DFT results

With r2SCAN+rVV10, we obtain for EuPSe3 [P21/c, no. 14] (T/K = 300) a lattice thermal conductivity of 1.2 W/(m K), an isotopically pure lattice thermal conductivity of 1.2 W/(m K), a lattice thermal conductivity in 100 nm grains of 0.85 W/(m K), a lattice thermal diffusivity of 0.79 mm²/s, an isochoric heat capacity of 1.48 MJ/(m³ K) and a heat capacity weighted anharmonic linewidth percent of frequency of 2.0.
Calculations on NaTbSe2 [R-3m, no. 166] (T/K = 300) with r2SCAN+rVV10 yield a lattice thermal conductivity of 3.8 W/(m K), an isotopically pure lattice thermal conductivity of 3.8 W/(m K), a lattice thermal conductivity in 100 nm grains of 3.0 W/(m K), a lattice thermal diffusivity of 2.4 mm²/s, an isochoric heat capacity of 1.58 MJ/(m³ K) and a heat capacity weighted anharmonic linewidth percent of frequency of 1.6.